DFT results

1. ordered HgSn0.5Si0.5Sb2 (I-4): DFT-LDA average volume per atom 31.2 Å3/atom
2. TaNb2N5 (Cmc21): HSE average volume per atom 12.7 Å3/atom
3. ordered BaRh2GaAs0.5P0.5 (Amm2): HSE average volume per atom 20.8 Å3/atom
4. Ba2LaZrO6 (C2/m), at p = 8 GPa: r2SCAN+SOC average volume per atom 15.7 Å3/atom